{"formula": "SnP2O7", "sg": "P-1, #2", "xc": "DFT (r2SCAN)", "per-atom electron population of the occupied O(2p) states": 5.0, "normalized first moment of the occupied O 2p projected density of states about the VBM [eV]": -2.61}
{"formula": "NiCo(TeO3)2", "sg": "C2, #5", "xc": "r2SCAN+U", "principal component of the electric field gradient at the nickel site [×10²¹ V/m²]": -0.87, "electric field gradient asymmetry η at the nickel nucleus": 0.38, "modulus of the nickel nuclear quadrupole coupling e²Qq/h [MHz]": 3.39, "highest nuclear quadrupole resonance frequency of nickel [MHz]": 1.74, "principal component of the electric field gradient at the cobalt site [×10²¹ V/m²]": -4.41, "electric field gradient asymmetry η at the cobalt nucleus": 0.83}
{"formula": "RhAu3Zn6", "sg": "P21/m", "xc": "DFT (r2SCAN)", "formation energy from the elements [eV per atom]": -0.2}
{"formula": "YTaPt6", "sg": "P4/mmm, #123", "xc": "DFT (r2SCAN)", "optical absorption per unit volume of a small spherical particle in water between 400 and 700 nm [μm²/μm³]": 6.6, "optical absorption per unit volume of a small spherical particle in water between 700 and 1350 nm [μm²/μm³]": 2.1}
{"formula": "Sc4NiCu2Zn", "sg": "R-3m, #166", "xc": "DFT (r2SCAN)", "reflectance (λ = 450 nm) [%]": 37, "reflectance (λ = 550 nm) [%]": 40, "reflectance (λ = 633 nm) [%]": 41, "reflectance (λ = 650 nm) [%]": 42}
{"formula": "Ca2Al(SO4)2ClF2·4H2O", "sg": "I4/m, #87", "xc": "DFT (r2SCAN)", "modulus of the chlorine nuclear quadrupole coupling e²Qq/h [MHz]": 6.86, "highest nuclear quadrupole resonance frequency of chlorine [MHz]": 3.43, "principal component of the electric field gradient at the fluorine site [×10²¹ V/m²]": 7.33, "electric field gradient asymmetry η at the fluorine nucleus": 0.00}
{"formula": "V5Ir4Pt", "sg": "P4/mmm", "xc": "DFT (r2SCAN)", "formation energy from the elements [eV per atom]": -0.6}
{"formula": "Y2Pd2Cu", "sg": "Immm", "xc": "DFT (r2SCAN)", "worst-axis ρ0λ [×10⁻¹⁶ Ω m²]": 25.8}
{"formula": "ZrMo2B4", "sg": "Immm, #71", "xc": "DFT (r2SCAN)", "worst-axis ρ0λ [×10⁻¹⁶ Ω m²]": 10.9}
{"formula": "CaCu5Si2", "sg": "Immm, #71", "xc": "DFT (r2SCAN)", "ε1 at 633 nm": -10, "imaginary part of the dielectric function at 633 nm": 12}
{"formula": "Ca2RhPt3Al4", "sg": "P-4m2, #115", "xc": "DFT (r2SCAN)", "width of the hyperbolic region [eV]": 0.00, "average interband ε₂ between 800 and 2500 nm": 47}
{"formula": "La2CuAu3Al4", "sg": "P-4m2", "xc": "DFT (r2SCAN)", "DOS at the Fermi level [per eV per atom]": 0.56}
{"formula": "Ta12WO33", "sg": "C2", "xc": "DFT (r2SCAN)", "slope of Eg versus pressure [meV/GPa]": -5.8, "computed V(dE_g/dV) [eV]": 1.10, "computed aV (lowest direct gap) [eV]": -1.11, "hydrostatic bulk modulus [GPa]": 190}
{"formula": "Ti4Sb3", "sg": "I-43d, #220", "xc": "DFT (r2SCAN)", "L*": 71, "CIE a*": 6, "CIELAB b* (+ yellow, − blue)": 0.00, "C* value in CIELAB color space": 6}
{"formula": "Zr2TiZn3", "sg": "P4/mmm, #123", "xc": "DFT (r2SCAN)", "formation energy from the elements [eV per atom]": -0.3}
{"formula": "Fe3Rh", "sg": "Fm-3m", "xc": "DFT (r2SCAN)", "volume [A^3/atom]": 13}